ordered GaSe0.5S0.5 (R3m), neutral point defect Ga_S, 28-atom cell by r2SCAN+D3(BJ) → average outward relaxation of the first-neighbor shell around the defect 0.143 angstrom, displacement d_max of the most displaced host atom 0.199 angstrom
NbTiBa2O6 (P4/mmm), neutral point defect V_O (next to 1 Nb and 1 Ti), 30-atom cell by r2SCAN → average outward relaxation of the first-neighbor shell around the defect 0.042 angstrom, displacement d_max of the most displaced host atom 0.048 angstrom
SnCu2Tl2Se4 (Fmm2), neutral point defect Sn_Se (site 1 of 2), 36-atom cell by r2SCAN → average outward relaxation of the first-neighbor shell around the defect 0.068 angstrom, displacement d_max of the most displaced host atom 0.551 angstrom
CoNiCu2 (R3m), neutral Ni vacancy, 36-atom cell by PBEsol → average outward relaxation of the first-neighbor shell around the defect -0.027 angstrom, displacement d_max of the most displaced host atom 0.047 angstrom
Al3Ir4Hf (P4/mmm), neutral point defect Al_Hf, 32-atom cell by r2SCAN → average outward relaxation of the first-neighbor shell around the defect -0.057 angstrom, displacement d_max of the most displaced host atom 0.069 angstrom
Ca3SbBr3 (Pm-3m), neutral point defect Br_Sb, 28-atom cell by r2SCAN → average outward relaxation of the first-neighbor shell around the defect 0.075 angstrom, displacement d_max of the most displaced host atom 0.099 angstrom
Ge4Si3 (I-4m2), neutral point defect V_Ge (site 5 of 5), 70-atom cell by r2SCAN → average outward relaxation of the first-neighbor shell around the defect -0.343 angstrom, displacement d_max of the most displaced host atom 0.410 angstrom
ZrHf2C3 (C2/m), neutral point defect V_Zr, 24-atom cell by r2SCAN → average outward relaxation of the first-neighbor shell around the defect 0.096 angstrom, displacement d_max of the most displaced host atom 0.102 angstrom
Zn3Cd3SSe5 (P1), neutral point defect V_Se (site 2 of 5), 24-atom cell by HSE06 → average outward relaxation of the first-neighbor shell around the defect -0.107 angstrom, displacement d_max of the most displaced host atom 0.852 angstrom
Pb7STe6 (P-1), neutral point defect V_Pb (site 1 of 4), 28-atom cell by r2SCAN → average outward relaxation of the first-neighbor shell around the defect -0.032 angstrom, displacement d_max of the most displaced host atom 0.233 angstrom
InAgAuCa (F-43m), neutral point defect V_In, 32-atom cell by r2SCAN → average outward relaxation of the first-neighbor shell around the defect 0.098 angstrom, displacement d_max of the most displaced host atom 0.106 angstrom
SnSi4C2Ge3 (Cm), neutral Ge-on-C antisite, 30-atom cell by r2SCAN → average outward relaxation of the first-neighbor shell around the defect 0.342 angstrom, displacement d_max of the most displaced host atom 0.371 angstrom
Ta5RhPt4 (P4/mmm), neutral Pt vacancy (site 2 of 2), 40-atom cell by r2SCAN → average outward relaxation of the first-neighbor shell around the defect -0.015 angstrom, displacement d_max of the most displaced host atom 0.058 angstrom
Mo3Zr2Si4 (P21/c), neutral point defect V_Mo (14-fold site), 36-atom cell by r2SCAN → average outward relaxation of the first-neighbor shell around the defect -0.027 angstrom, displacement d_max of the most displaced host atom 0.115 angstrom
MgTi2Pd4Zn (R-3m), neutral Mg vacancy, 32-atom cell by r2SCAN → average outward relaxation of the first-neighbor shell around the defect -0.073 angstrom, displacement d_max of the most displaced host atom 0.085 angstrom
WMo3C2 (P2), neutral C vacancy (site 4 of 4), 24-atom cell by r2SCAN → average outward relaxation of the first-neighbor shell around the defect -0.046 angstrom, displacement d_max of the most displaced host atom 0.063 angstrom